Simulation summary

rev-vdW-DF2 predicts that atomic O adsorbed on Ir(111) precovered with 7.8 O per nm² (1.03 nm² cell) has a net Bader charge on the adsorbate of -0.72 e, a work function change on adsorption of 0.07 eV and a highest harmonic wavenumber of the adsorbate of 502 cm-1. rev-vdW-DF2 gives Co(CH3C(O)CHC(CH2)O)(acac)2 adsorbed on Co/Si-terminated CoSi(100) (acac: acetylacetonate) a net Bader charge on the adsorbate of -2.00 e, a work function change on adsorption (one adsorbate per 1.56 nm²) of -0.89 eV and a highest harmonic wavenumber of the adsorbate of 3086 cm-1. rev-vdW-DF2 predicts that RuO(MeCp) adsorbed on Ru(0001) has a net Bader charge on the adsorbate of -0.49 e, a work function change on adsorption (one adsorbate per 1.02 nm²) of -1.13 eV and a highest harmonic wavenumber of the adsorbate of 3147 cm-1. rev-vdW-DF2 predicts that PO* on Si-terminated PtSi(011) (setting with b < a < c) has a net Bader charge on the adsorbate of -0.91 e, a work function change on adsorption (one adsorbate per 1.58 nm²) of 0.07 eV and a highest harmonic wavenumber of the adsorbate of 639 cm-1. r2SCAN+rVV10 predicts that NO on clean Mo(110) (non-dissociative adsorption, θ = 0.89 nm⁻²) has a net Bader charge on the adsorbate of -1.47 e, a work function change on adsorption of 0.12 eV and a magnitude of the adsorbate's Hirshfeld spin moment of 0.00 μB. rev-vdW-DF2 gives the CCCC adsorbate on Rh(111) a net Bader charge on the adsorbate of -0.85 e, a work function change on adsorption (one adsorbate per 1.01 nm²) of -0.08 eV and a highest harmonic wavenumber of the adsorbate of 1619 cm-1. rev-vdW-DF2 gives cyclo[CCHCHCHCHCH] adsorbed on Ru/Si-terminated CsCl-type RuSi(110) a net Bader charge on the adsorbate of -0.79 e, a work function change on adsorption (one adsorbate per 0.97 nm²) of -0.79 eV and a highest harmonic wavenumber of the adsorbate of 3102 cm-1. rev-vdW-DF2 predicts that cyclo-CH₂CH₂CHCHCH_ads at the Al/Rh-terminated RhAl(110) surface has a net Bader charge on the adsorbate of -0.27 e, a work function change on adsorption (one adsorbate per 1.01 nm²) of -0.73 eV and a highest harmonic wavenumber of the adsorbate of 3082 cm-1. rev-vdW-DF2 predicts that RuH₂(PF₃)₂ adspecies on the Al termination of RuAl(100) (remark: some starts fell apart, so it may be short-lived) has a net Bader charge on the adsorbate of -2.03 e, a work function change on adsorption (one adsorbate per 1.07 nm²) of 1.40 eV and a highest harmonic wavenumber of the adsorbate of 1726 cm-1. r2SCAN+rVV10 predicts that H₂ on dehydrated amorphous SiO₂ with strained, exposed Si and 1.4 free OH/nm² (non-dissociative adsorption, θ = 0.69 nm⁻²) (remark: one small patch, and a learned potential made the glass; the surface is metastable, as it has a lower form) has a net Bader charge on the adsorbate of 0.01 e and a vacuum level shift on adsorption of 0.00 eV. r2SCAN+rVV10 predicts that Ta(NtBu)(NEt2)3 adsorbed on hydroxylated anatase TiO2(001), with 4.7 terminal OH per nm² (coverage 0.39 per nm², intact) (remark: the real surface's reconstruction is left out; at best metastable, as a reacted form is lower in r2SCAN+rVV10) has a net Bader charge on the adsorbate of 0.16 e and a vacuum level shift on adsorption of -0.69 eV. rev-vdW-DF2 predicts that CHCHC adsorbed on C54-TiSi₂(111) with Si termination has a net Bader charge on the adsorbate of -2.57 e, a work function change on adsorption (one adsorbate per 1.36 nm²) of -0.15 eV and a highest harmonic wavenumber of the adsorbate of 3022 cm-1. r2SCAN+rVV10 gives atomic F adsorbed on fluorinated wurtzite ZnO(0001), with 5.6 bridging F per nm² (θ = 0.92 nm⁻²) (remark: the program warned about an electronic state; a self-trapped state could be lower; the gap nearly closes, so it's sensitive to the cell and method; the slab has an unscreened polarization field) a net Bader charge on the adsorbate of -0.77 e, a vacuum level shift on adsorption of 0.43 eV and a magnitude of the adsorbate's Hirshfeld spin moment of 0.00 μB. r2SCAN+rVV10 gives ZnEt2 adsorbed on bare TiN(100) (coverage 0.56 per nm², intact) a net Bader charge on the adsorbate of -0.18 e and a work function change on adsorption of 0.19 eV. rev-vdW-DF2 predicts that atomic C adsorbate/CoAl(110) (mixed Al/Co termination) has a net Bader charge on the adsorbate of -1.15 e, a work function change on adsorption (one adsorbate per 0.91 nm²) of 0.04 eV and a highest harmonic wavenumber of the adsorbate of 687 cm-1. r2SCAN+rVV10 predicts that atomic O adsorbed on bare tetragonal SrTiO3(001), SrO-ended (θ = 0.83 nm⁻²) (remark: the real surface's reconstruction is left out) has a net Bader charge on the adsorbate of -0.75 e, a vacuum level shift on adsorption of 0.44 eV and a magnitude of the adsorbate's Hirshfeld spin moment of 0.00 μB. r2SCAN+rVV10 gives Sn(NMe2)4 adsorbed on hydroxylated monoclinic HfO2(-111), with 2.3 terminal OH, 2.3 bridging OH and 2.3 H2O per nm² (non-dissociative adsorption, θ = 0.76 nm⁻²) (remark: at best metastable, as a reacted form is lower in r2SCAN+rVV10; a bond of the surface opens) a net Bader charge on the adsorbate of 0.11 e and a vacuum level shift on adsorption of -0.57 eV. r2SCAN+rVV10 gives pyridine adsorbed on bare NiAl(110) (coverage 1.08 per nm², intact) a net Bader charge on the adsorbate of -0.10 e and a work function change on adsorption of -1.76 eV. r2SCAN+rVV10 predicts that CNMe adsorbed on bare Cu(111) (coverage 1.14 per nm², intact) has a net Bader charge on the adsorbate of -0.25 e and a work function change on adsorption of -0.90 eV. r2SCAN+rVV10 predicts that InMe3 adsorbed on hydroxylated monoclinic ZrO2(-111), with 4.5 bridging OH per nm² (non-dissociative adsorption, θ = 0.75 nm⁻²) (remark: a bond of the surface opens) has a net Bader charge on the adsorbate of -0.01 e and a vacuum level shift on adsorption of 0.29 eV. rev-vdW-DF2 predicts that CH₃C(CH)OH on Co/Si-terminated CoSi₂(110) has a net Bader charge on the adsorbate of -0.59 e, a work function change on adsorption (one adsorbate per 1.21 nm²) of -0.54 eV and a highest harmonic wavenumber of the adsorbate of 3223 cm-1. r2SCAN+rVV10 predicts that H₂O on free-standing monolayer MoS₂ with 1/16 of the top-layer S atoms removed (non-dissociative adsorption, θ = 0.72 nm⁻²) has a net Bader charge on the adsorbate of -0.01 e and a vacuum level shift on adsorption of -0.29 eV. rev-vdW-DF2 predicts that SiH₂* on Si-terminated HfSi(210) (cell axes b < c < a) has a net Bader charge on the adsorbate of -0.42 e, a work function change on adsorption (one adsorbate per 1.07 nm²) of 0.02 eV and a highest harmonic wavenumber of the adsorbate of 2090 cm-1. r2SCAN+rVV10 predicts that GaMe3 adsorbed on Si(100)-(2×1), with one Cl on each dimer atom (non-dissociative adsorption, θ = 0.85 nm⁻²) (remark: at best metastable, as a reacted form is lower in r2SCAN+rVV10) has a net Bader charge on the adsorbate of 0.00 e and a vacuum level shift on adsorption of 0.09 eV.